| crystal | space group | functional | result |
|---|---|---|---|
| Ti3MoRh | Cmcm | DFT-r2SCAN | mass per unit volume 7.34 g/cm³; energy above the convex hull of competing phases 6 meV atom⁻¹; cohesive energy per atom 5.47 eV atom⁻¹; D(E_F) 0.72 per eV per atom |
| C6H5N3 | P21/c | diffusion Monte Carlo on cohesion (with LDA's fixed nodes) | diffusion Monte Carlo cohesive energy 5.09 eV atom⁻¹ |